CH₂OH* → HCHO* + H* on Ir(100) / harmonic transition-state theory on RPBE//rev-vdW-DF2 / log10(kf/s⁻¹) at 200 °C: 8.1 / log10(kf/s⁻¹) at 300 °C: 8.9 / log10(kf/s⁻¹) at 400 °C: 9.5 / log10 of the reverse rate coefficient in s⁻¹ per surface site at 300 °C, for unit coverages of the reacting species: 6.3